PBEsol ΔSCF on r2SCAN+rVV10 geometries predicts that an F atom (bonded to Ge, and to Cu of the surface; F-Ge 1.97 Å, F-surface Cu 2.01 Å; one of 2 alike) of intact adsorbed GeF4 on bare (111)-oriented copper surface (adsorbed at a surface density of 1.14 × 10¹⁴ per cm²) (remark: not checked against measurements; at best metastable, as a reacted form is lower) has a core-level F 1s binding-energy shift (relative to F bonded to Ge in gaseous GeF4, after adding the adsorbate-free surface's work function) of -5.90 eV.
DD-PBE0 on HSE06 geometries predicts that the H–O complex (H_{i}–O_{i}) in hexagonal lanthanum oxide (P-3m1) (charge 0, spin 1/2, about Cs symmetry, nucleus: La with 7 O at 2.32 to 2.68 Å, 2.32 Å from the atom with the most spin) (remark: this charge is never the stable one; the isotropic part lacks core polarization) has an isotropic ¹³⁹La hyperfine coupling a of 167 MHz and an axial ¹³⁹La hyperfine coupling b (A∥ = a + 2b) of 20.8 MHz.
HISS predicts that a Mo interstitial defect (Mo_{i}) in wurtzite gallium nitride (spin magnetic moments of 3 and 2 μB in charge states +3 and +2, respectively) (remark: from an extrapolated curve; such barriers missed their lab check, and real ones can be far lower) has a classical capture barrier from the configuration-coordinate curves (electron capture at charge +3) of 0.79 eV.
HSE06 predicts that a C interstitial defect (C_{i}) in zinc-blende SiGe (an ordered alloy, charge +1, spin 1/2, about C2v symmetry, nucleus: Si with 1 C at 1.84 Å and 3 Ge at 2.38 to 2.52 Å, 1.84 Å from the atom with the most spin, mean of 2 alike) (remark: sensitive to the k-mesh; rough, as it's sensitive to the k-mesh; the isotropic part lacks core polarization) has an isotropic ²⁹Si hyperfine coupling a of 33.7 MHz and an axial ²⁹Si hyperfine coupling b (A∥ = a + 2b) of -0.66 MHz.
r2SCAN+rVV10 predicts that a surface Mo atom (bonded to O and 10 Mo, and to N of the adsorbate; 1.0 Å below the adsorbate-free surface's top heavy atom) beside the adsorbed product of the step SiMe3(NMe2) → SiMe3* + NMe2* on (110) surface of molybdenum with a 2×1 superstructure of oxygen in threefold hollows at half-monolayer coverage (adsorbed at a surface density of 0.89 × 10¹⁴ per cm²) (remark: the product may have lower forms) has a bond length Mo-O of 2.06 Å, a shortest bond length Mo-Mo of 2.59 Å, a longest bond length Mo-Mo of 3.23 Å and a bond length Mo-N (to the adsorbate) of 2.16 Å.
r2SCAN gives interfacial O at coincident Ru(0001)/TaN(0001) (WC type, N-terminated) (A = 1.01 nm² per solute, coincidence lattice of 16:13 surface meshes, azimuthal rotation 13.9°, TaN strained by 2.2% and 2.2%) (remark: not checked against measurements; an idealized interface, with no sites tried inside the TaN; the fracture surfaces are metastable) a free-surface segregation energy from an interstitial site in bulk Ru (negative if bound) (solute on the TaN fracture surface) of -4.84 eV.
r2SCAN gives polar orthorhombic (Pca21) ZrO2 with Gd on 6.25% of the cation sites and compensating vacancies on 1.56% of the O sites (film orientation (111), biaxial strain +2%, alloy model: one Zr30Gd2O63 SQS, domain state: single, tensor axes: 1 = long axis, 3 = P direction from the fluorite reference) (remark: not checked against measurements; functionals disagree widely) a piezoelectric constant e33 of -0.78 C/m².
r2SCAN ΔSCF on r2SCAN+rVV10 geometries gives a C atom (bonded to 2 H, O and C; one of 3 alike) of gaseous triethoxyphosphine (P(OEt)3) (single molecule in vacuum) a core-level C 1s binding energy (from the vacuum level, calibrated to one measured line) of 292.12 eV, a core-level C 1s binding-energy shift (relative to C bonded to 4 H in gaseous CH4) of 1.28 eV, an initial-state part of the C 1s shift (relative to C bonded to 4 H in gaseous CH4) of 2.05 eV and a final-state (screening) part of the C 1s shift (relative to C bonded to 4 H in gaseous CH4) of -0.77 eV.
B3LYP-D4/C-PCM with 12 explicit outer waters predicts that MoF4(H2O)2⁻ (aq) (octahedrally coordinated, quartet spin state) has a mean bond length from Mo to F of 2.056 Å, a mean bond length from Mo to water of 2.181 Å, a number of hydrogen bonds donated to the outer waters of 4 and a number of hydrogen bonds accepted from the outer waters of 7.
HSE06 predicts that Si on Zr's site next to interstitial H in monoclinic ZrO2 (P21/c) (in its lowest form at each charge) (remark: not checked against measurements) has a lowest principal value of the elastic dipole (positive if it expands the crystal) (charge -1, Fermi level at the valence band top) of 6.1 eV, a middle principal value of the elastic dipole (positive if it expands the crystal) (charge -1, Fermi level at the valence band top) of 8.5 eV and a highest principal value of the elastic dipole (positive if it expands the crystal) (charge -1, Fermi level at the valence band top) of 13.8 eV.
rev-vdW-DF2//r2SCAN+rVV10 gives the etch step (*Si)(*SiH)2SiH + CF3(g) → (*Si)(*SiH)2Si• + CHF3(g) (CF3• taking H) on H/Si(110) at a coverage of one H on every top-layer Si atom (A_cell = 1.25 nm²) (remark: not checked against measurements) an adsorption energy before reaction (negative if bound) of -0.17 eV, a reaction energy (from the separated reactants to the separated products) of -1.21 eV, a reaction energy (from the separated reactants to the adsorbed products, before desorption) of -1.37 eV and a desorption energy of the gaseous product of 0.16 eV.
r2SCAN+rVV10 gives the reaction SiH2Cl2(g) → SiHCl2* + H* (dissociative adsorption) at the two atoms of one dimer (bare Si and bare Si) on clean silicon (001) 2×1 surface with one arsenic atom in the nearest like top-layer site not bonded to the site (in-plane supercell area 2.36 nm²) a zero-point correction to the activation barrier (from the adsorbed state) of -0.01 eV, a zero-point correction to the transition-state energy (relative to the separated reactants) of -0.01 eV, a zero-point correction to the adsorption energy before reaction of 0.00 eV and a zero-point correction to the reaction energy (from the separated reactants to the product) of 0.02 eV.
HSE06 predicts that an oxygen divacancy (Vac_{O}–Vac_{O}) in alpha-quartz silica (charge +1, spin 1/2, about C1 symmetry, nucleus: Si with 3 O at 1.62 to 1.64 Å and 1 Si at 2.41 Å, 2.41 Å from the atom with the most spin) (remark: this charge is never the stable one; the isotropic part lacks core polarization) has a principal ²⁹Si hyperfine value (smallest in size) of -271 MHz, a principal ²⁹Si hyperfine value (middle in size) of -273 MHz and a principal ²⁹Si hyperfine value (largest in size) of -313 MHz.
harmonic transition-state theory on rev-vdW-DF2 gives the reaction AlH2(Cp)* → AlH2* + (Cp)* on Al-terminated γ-TiAl(110) (remark: this method missed its lab check on barriers; a bond is so stretched that an adsorbate may be little more than its pieces) a log10 of the forward rate constant in s⁻¹ (200 °C) of 4.9, a log10 of the forward rate constant in s⁻¹ (300 °C) of 6.2 and a log10 of the forward rate constant in s⁻¹ (400 °C) of 7.2.
r2SCAN + Boltzmann transport with electron-phonon scattering predicts that cubic BaHg (Pm-3m) (remark: this method missed its lab check) has a phonon-limited resistivity at 295 K of 22.4 μΩ cm and an electron mean free path at 295 K, as ρλ over the phonon-limited resistivity of 6.44 nm.
ωB97M-V/SMD//B3LYP-D4 predicts that the HF2⁻-induced splitting of the Si–Si linkage in Si(SiH3)F2-SiH3 (a molecular model of silicon) in water with NH4⁺ present (3 extra explicit H2O, [preassociated etchant] = 1 M, associative mechanism) (remark: this method missed its lab check; rough, as its top isn't a saddle; B3LYP-D4 and ωB97M-V disagree, so the saddle may be misplaced) has a Gibbs energy barrier at 25 °C (largest rise from the reactants or any minimum reached first) of 62.9 kJ/mol and a log10 of the Eyring rate per bond in s⁻¹ (25 °C, 1 mol/L of preassociated etchant) of 1.8.
transition-state theory on HSE06-D3(BJ)//r2SCAN+rVV10 predicts that the reaction AlMe3 → AlMe2* + Me* (AlMe3 = trimethylaluminium) at a full inhibitor layer of acetic acid (bound by AcOH + OH* → C2H3O2* + H2O; 5.4 per nm²), less one molecule per cell, on amorphous Al2O3 surface with an OH density of 7.2 nm⁻² (1.11 nm² surface unit cell, gas-phase pressure of 10 Pa) (remark: not checked against measurements; from a constrained structure, not a true saddle; one patch of a glass that a learned potential made; other bonds change too; the product can fall back, so it assumes a further step that takes 1 s; the reference layer relaxed to a lower form; the slab has a lower form; with estimated vibrations) has a log10 of the net rate per site in s⁻¹, ignoring competing reactions (150 °C) of -20.9, a log10 of the net rate per site in s⁻¹, ignoring competing reactions (250 °C) of -18.0 and a log10 of the net rate per site in s⁻¹, ignoring competing reactions (350 °C) of -17.6.
r2SCAN gives the fcc Al(111)/hcp Ru(0001) (4 atomic layers)/fcc Al(111) stack (bottom → top, strain ε_max = 3%, 0° between close-packed rows, aligned leads) (remark: an idealized interface) an interlayer spacing (between the Ru and the upper Al) of 2.02 Å and a shortest Ru-Al distance (between the Ru and the upper Al) of 2.58 Å.
HSE06 on r2SCAN+rVV10 geometries gives a freestanding (010)-oriented HfO2 thin film 4 cation layers thick, cut from the ferroelectric orthorhombic Pca2_1 phase (polar axis [001], H2O-covered surfaces (2 H2O/26 Å² each)) (remark: not checked against measurements; sensitive to the arrangement of H) a magnitude of the difference between its faces' vacuum levels of 0.00 eV and a change in ionisation energy from the bare film (from the bulk band edge, mean of both faces) of -0.55 eV.
PBEsol gives Mg and Ti co-doped wurtzite GaN (4.17% and 4.17% of cation sites, respectively) (fully relaxed Ga44Mg2Ti2N48 supercell, one special quasi-random structure) (remark: not checked against measurements) a longitudinal sound speed along c at open circuit of 7.84 km/s.
HSE06 on r2SCAN geometries gives a Ga atom (neighbours O at 1.86, 1.93, 1.95, 1.96 and 2.00 Å; nearest metal Ga at 2.81 Å; 2.33 Å from the defect) at interstitial H (charge +1; as a hydroxyl; nearest metals Ga at 2.3 Å, Ga at 2.3 Å, Ga at 2.8 Å, Ga at 2.8 Å and Ga at 3.2 Å) in Ga2O3 (amorphous) (remark: such values missed their lab check; a learned potential made the glass) a quadrupole coupling C_Q of ⁷¹Ga of 9.6 MHz and a field-gradient asymmetry η of 0.52.
ωB97M-V//r2SCAN+rVV10 predicts that the reaction N-H* + Ru(dmpd)2 → N-Ru(dmpd)* + Hdmpd (Ru(dmpd)2 = bis(2,4-dimethylpentadienyl)ruthenium) at a full inhibitor layer of acetic acid (bound by AcOH + NH2* → C2H3O2* + NH3; 4.3 per nm²), less one molecule per cell, on amorphous Si3N4 with 4.3 NH2 and 4.3 NH per nm² (1.16 nm² cell) (remark: not checked against measurements; its edge-sharing tetrahedra may be unusually reactive; one patch of a glass that a learned potential made; the slab has a lower form) has a reaction energy (from the separated reactants to the separated products) of 1.12 eV.
ωB97X-D3(BJ) predicts that gaseous InMe3(NCMe) (name: (acetonitrile)trimethylindium) has a zero-point energy of 4.157 eV.
rev-vdW-DF2 predicts that the reaction C2H6* → 2 CH3* on Mo/N-terminated β-Mo2N(001) (remark: not checked against measurements) has a reaction energy (each species adsorbed separately) of 0.00 eV.